Computed values

Task: estimate the hybrid DFT (HSE06) result for Cr₂MoN₄V (P6̄m2) (P6̄m2 ordering, 9% unlike pairs) (remark: doubtful: it includes the strain energy of another functional's geometry).
Answer: energy relative to the P-6m2 order with 18% unlike pairs 66.47 meV/atom